Eu3Ga2As4 (C2/c): theory against experiment

### Density
| source | value | notes |
|---|---|---|
| DFT-PBE | 6.36 g/cm³ | calculated |
| r2SCAN+rVV10 | 6.54 g/cm³ | calculated |
| lab | 6.327 g/cm³ | monoclinic, single crystal, 200 K, calculated from X-ray cell |